PBEsol on HSE06 geometries predicts that a vanadium interstitial in zinc-blende SiGe [F-43m] (an ordered alloy, charge +1, spin 2, about Td symmetry, nucleus: V with 4 Si at 2.51 Å and 6 Ge at 2.80 to 2.82 Å, part of the defect and with the most spin) (remark: not checked against measurements; the ground state is unsure; not a gapped ground state in this method) has an eQV_zz/h (⁵¹V) of 0.00 MHz.
PBEsol ΔSCF on r2SCAN+rVV10 geometries gives a C atom (in C12H31MoN4, which has no bond to the surface; bonded to 3 H and C; one of 6 alike) of reacted Mo(NtBu)2(NMe2)2 (turned into C12H31MoN4 (with H from the slab, with no bond to the surface)) on Ru(0001) surface with a monolayer of hydrogen adsorbed at fcc hollow sites (coverage 0.63 per nm²) (remark: its lab check passed, but had no case like this; other products may be lower; the hole is probably overscreened in this small cell; a charge-transfer final state, so the main line may lie higher) a C 1s core-level binding energy relative to E<sub>F</sub> (calibrated against one experimental peak) of 285.84 eV.